Computed values

| Compound | Symmetry | System | Theory | Remark | Result |
|---|---|---|---|---|---|
| Zr4Ge3As4Te | #25 | - | DFT-r2SCAN | - | density ρ 7.09 g cm⁻³; cohesive energy 4.88 eV atom⁻¹; Fermi-level density of states 0.245 per eV per atom |
| MgSnO4H2 | #12 | - | r2SCAN+rVV10 | - | K0 101 GPa |
| Ta4Zr2S | #129 | - | DFT-r2SCAN | - | density ρ 11.73 g cm⁻³; cohesive energy 7.04 eV atom⁻¹; Fermi-level density of states 0.995 per eV per atom |
| PdInGa | F-43m | (331) surface | DFT-r2SCAN | - | surface energy σ 0.92 J/m2 |
| CsScW2O8 | P-3m1 | - | DFT-r2SCAN | - | density ρ 4.65 g cm⁻³; formation energy with respect to competing phases 5 meV atom⁻¹; cohesive energy 6.32 eV atom⁻¹ |
| Ga3Ir6Mn4 | #139 | - | DFT-r2SCAN | - | highest magnetic moment on any atom 3.82 μ_B; magnetic polarization J 0.00 T; magnitude of the spin polarisation of the Fermi-level density of states 0.00 %; ferromagnetic stabilization energy relative to the lowest competing magnetic order -18 meV per magnetic atom |
| WScCaNaO6 | #4 | neutral O vacancy (V_O), oxygen-rich environment | r2SCAN+U | - | defect formation energy 5.78 eV |
| CaBaLiKH6 | #216 | - | DD-r2SCANH with spin-orbit coupling | - | Eg^dir − Eg (DD-r2SCANH) 0.05 eV |
| Mn2La2Ca2O9 | #150 | - | DFT-HSE06 | - | formation energy from the elements -2.70 eV atom⁻¹ |
| Hf4Li2Sb4ON | #10 | - | DFT-r2SCAN | - | formation energy from the elements -0.95 eV atom⁻¹ |
| AgNa4AsSe (101) | #74 | - | DFT-r2SCAN | perhaps lowered by a distortion | surface energy σ 0.38 J/m2 |
| Hf2Zr6N | P-3m1 | - | DFT-r2SCAN | - | modulus of rigidity 49 GPa; Young's modulus E 128 GPa |
| Mg2BaLi2Si2 | #166 | - | r2SCAN+rVV10 | - | total magnetic moment per atom 0.00 Bohr magnetons per atom |
| Ba2O3 | #129 | - | DFT-r2SCAN | - | formation energy from the elements -2.34 eV atom⁻¹ |
| Mo3Li2Se3S | #1 | - | DFT-HSE06 | - | computed minimum direct band gap 2.14 eV |
| Ag3Po (010) | #59 | slab: large | BEEF-vdW, on RPBE's structures | - | S adsorption energy (BEEF-vdW) -0.26 eV |
| BeGeN2 | I-42d | (102) surface | DFT-r2SCAN | - | surface energy σ 2.44 J/m2 |
| MoTa12O33 | #5 | - | DFT-r2SCAN | - | K0 189 GPa |
| Sn2NaI4Br (110) | #63 | - | DFT-r2SCAN | - | surface energy σ 0.04 J/m2 |
| ZrCuCaLiF8 | #82 | - | DFT-HSE06 | - | V/N 12.3 Å³ per atom |
| Ca3Sn2Se2S3 | I4/mmm | - | r2SCAN+rVV10 | - | K0 58 GPa |
| Ge28Sb3 (0001) | #160 | - | r2SCAN+rVV10 | - | surface energy σ 1.16 J/m2 |
| Cs2InGaO4 | I-4 | - | DFT-HSE06 | - | formation energy from the elements -1.65 eV atom⁻¹ |
| Ni4DyLa3 | #156 | - | DFT-r2SCAN | - | formation energy from the elements -0.25 eV atom⁻¹ |